Computed values

quartz (SiO2) (#154), Al–Hf complex (AlSi–HfSi), charge 0, spin 1/2, about C1 symmetry, nucleus: Si with 4 O at 1.60 to 1.62 Å, 4.75 Å from the atom with the most spin
functional: DD-PBE0 on HSE06 geometries
remark: HSE06, which gave the structure, may spread the hole too far; the isotropic part lacks core polarization
A_iso(²⁹Si): 0.50 MHz
²⁹Si dipolar hyperfine coupling T (A∥ = a_iso + 2T): -0.13 MHz